Simulation summary

Task: estimate the SCAN+rVV10 result for TaNbCo10 in C2/m.
Answer: net magnetization 1.10 μB/atom